DFT results

At the DFT-r2SCAN level, P at the fcc Ir Σ5 (310)[001] symmetric tilt GB (most stable interstitial site, one solute atom per 0.94 nm²) (remark: this method missed its lab check) shows an E_seg relative to a substitutional site in bulk Ir (negative if bound) of -2.36 eV.